InN₄ScY₂ [R3m, No. 160]
functional: LDA
mean electron effective mass: 0.36 electron masses

AlGa₂In₅P₈ [Pm, No. 6]
functional: PBEsol
mean electron effective mass: 0.09 electron masses

In₂SeTe [R3m, No. 160]
functional: r2SCAN+D3(BJ)
mean electron effective mass: 0.08 electron masses

AlInO₃ [R3, No. 146]
functional: PBEsol
mean electron effective mass: 0.28 electron masses

SrCaSn2O6 [I-42m]
functional: PBE
mean electron effective mass: 0.29 electron masses

chalcopyrite GaLiSe₂
functional: PBEsol
mean electron effective mass: 0.23 electron masses

AlIn₂N₆Sc₃ [Pmm2, No. 25]
functional: PBEsol
remark: doubtful
mean electron effective mass: 0.44 electron masses

3R-MoSe2 [R3m], sheet, 3 layers
functional: rVV10
mean electron effective mass: 0.65 electron masses

K2PdBr4 [P4/mmm]
functional: LDA
mean electron effective mass: 0.70 electron masses

CaF₂HfO₂ [R3m, No. 160]
functional: PBE
mean electron effective mass: 3.68 electron masses

Cd₃Cl₄HgS₈Sb₄ [Pm, No. 6]
functional: PBEsol+D3
mean electron effective mass: 0.44 electron masses

AgCuO₂₄P₆TeTi₃ [R3, No. 146]
functional: r2SCAN
remark: doubtful
mean electron effective mass: 5.52 electron masses

InSbSe₃ [R3m, No. 160]
functional: PBE+D3(BJ)
mean electron effective mass: 0.20 electron masses

Ge₂O₈SiSn [Imm2, No. 44]
functional: TPSS
mean electron effective mass: 0.24 electron masses

NaSbO2 [C2/c]
functional: PBEsol+D3
mean electron effective mass: 0.47 electron masses

Cl₂CsRb [P4/mmm, No. 123]
functional: PBEsol
mean electron effective mass: 0.41 electron masses

Al₂In₃P₃Sb₂ [Cm, No. 8]
functional: PBEsol
mean electron effective mass: 0.07 electron masses

GaTe [R3m, No. 160]
functional: r2SCAN+D3(BJ)
mean electron effective mass: 0.26 electron masses

Ag₆InLiS₄ [I222, No. 23]
functional: PBE
mean electron effective mass: 1.36 electron masses

Al₂AsP [R3m, No. 160]
functional: AM05
mean electron effective mass: 0.32 electron masses

InN₃ScY [Pmmm, No. 47]
functional: PBEsol
mean electron effective mass: 0.26 electron masses

GaTeCl [Pnnm]
functional: SCAN
mean electron effective mass: 0.47 electron masses

BiSbSeTe₂ [R3m, No. 160]
functional: PBE+D3(BJ)
remark: doubtful: the gap is so narrow that the bands may be inverted
mean electron effective mass: 0.16 electron masses

Cd₂Mg₅Se₇ [Immm, No. 71]
functional: PBEsol
mean electron effective mass: 0.33 electron masses

S₄SeZn₅ [Imm2, No. 44]
functional: PBE
mean electron effective mass: 0.15 electron masses

S₃SeSn₂ [P3̄m1, No. 164], ultrathin sheet, layer count 2
functional: PBE+D3(BJ)
mean electron effective mass: 0.37 electron masses

Mo₂SSe₂Te, ultrathin sheet
functional: LDA
mean electron effective mass: 0.48 electron masses

Ge₂S₃Sc₂Se₂ [P3m1, No. 156]
functional: LDA (VWN)
mean electron effective mass: 0.28 electron masses

AlAsGaInP₂ [Cm, No. 8]
functional: PBE+D3(BJ)
mean electron effective mass: 0.10 electron masses

brucite-type CdH₂O₂, ultrathin sheet, 1L
functional: optB88-vdW
mean electron effective mass: 0.41 electron masses

GeN₄SnZn₂ [Pc, No. 7]
functional: PBE
mean electron effective mass: 0.11 electron masses

Na₂NbO₆Ta [R3, No. 146]
functional: r2SCAN
mean electron effective mass: 0.64 electron masses